Calculated properties

wurtzite LiF [P63mc] (+2% biaxial strain in the (11-20) plane) was studied in GW (G0W0@PBE), where its calculated smallest direct gap equals 11.95 eV. Measurements on unstrained LiF (Fm-3m) find a band gap of 13.6 eV (direct, at zone centre).
Y2PF3 [Cmmm] (at 6 GPa) was studied in GLLB-SC, where its calculated smallest direct gap equals 2.766 eV.
Ga4Te3Se [P3m1, no. 156] was studied in PBE+D3(BJ), where its calculated smallest direct gap equals 0.289 eV.
Within PBE, LuCdAlC2 [P-4m2, no. 115] is found to have a calculated smallest direct gap of 1.191 eV.
Within PBE, Li2TiWO6 [R3, no. 146] ([0001] axis strained uniaxially by -2.25%) is found to have a calculated smallest direct gap of 2.953 eV.
SnSiO4 [P2, no. 3] (uniaxial strain ∥ [010]: +1.5%, transverse dimensions constant) was studied in PBEsol, where its calculated smallest direct gap equals 2.689 eV.
Within PBE, Al2PAs [P-4m2, no. 115] is found to have a calculated smallest direct gap of 1.490 eV.
Sc5Al3N8 [R-3m, no. 166] (pressure: 8 GPa) was studied in LDA, where its calculated smallest direct gap equals 1.367 eV.
HfSnTe2Se2 [C2, no. 5] was studied in GW (G0W0@PBE), where its calculated smallest direct gap equals 1.366 eV.
Hf2ZrTiSe8 [P-3m1] (+2.4% biaxial strain in the (0001) plane, other dimensions held) was studied in optB88-vdW, where its calculated smallest direct gap equals 0.252 eV.
Within PBEsol, GaAlN2 [R3m, no. 160] (pressure: 0.5 GPa) is found to have a calculated smallest direct gap of 2.496 eV.
Within PBE, LuInGa2O6 [P-3m1, no. 164] (with the lattice vectors of ScInGa2O6) is found to have a calculated smallest direct gap of 1.837 eV.